Computed values

Hg₄O₈SrZn₃ in #166 by LDA (remark: doubtful: it includes the strain energy of another functional's geometry) → mixing energy relative to HgZnO₂ and HgSrO₂ in the R3̄m structure 54.11 meV per atom